GaVNi2 [No. 225] | r2SCAN+D3 | Ni spin moment 0.00 Bohr magnetons | V spin moment 0.00 Bohr magnetons